Calculated properties

According to rev-vdW-DF2, an ordered monolayer of the carboxylic acid C8H8O2 (R-COOH → RCOO* + ½ H2, R = benzyl) on pristine Mo(110) (molecules packed at 3.58 per nm², 1 to a cell) (remark: this kind of calculation missed its lab check; such tilts were far too large; a carboxylate has bent over, and binds through its carbon too) has a tilt of the tails from the surface normal of 39 degrees.

According to rev-vdW-DF2, an ordered monolayer of the alkyne C6H10 (R-C≡CH → RCC* + ½ H2, R = butyl) on pristine Ir(111) (molecules packed at 3.93 per nm², 1 to a cell) (remark: this kind of calculation missed its lab check; such tilts were far too large) has a tilt of the tails from the surface normal of 48 degrees.

According to rev-vdW-DF2, an ordered monolayer of the phosphonic acid C11H23O3P (R-PO(OH)2 → RPO3H* + H*, R = undec-10-enyl, H* on a surface anion) on bare (001) surface of the monoclinic polymorph of HfO₂ (molecules packed at 3.79 per nm², 1 to a cell) (remark: this kind of calculation missed its lab check; such tilts were far too large; includes a rearrangement of the surface) has a tilt of the tails from the surface normal of 49 degrees.

At the rev-vdW-DF2 level, an ordered monolayer of the amine C4H11N (R-NH2 → RNH2*, R = butyl) on bare ZrN(100) (3.18 molecules per nm², 1 per cell) (remark: this kind of calculation missed its lab check; such tilts were far too large) shows a tilt of the tails from the surface normal of 72 degrees.